C transport along the Σ9 (221) symmetric [1-10]-tilt grain boundary in face-centered cubic Rh by PBEsol (remark: the same calculation in r2SCAN missed its lab check) → energy barrier for interstitial carbon migration parallel to [1-10] 0.44 eV, energy barrier for interstitial carbon migration parallel to [11-4] 2.06 eV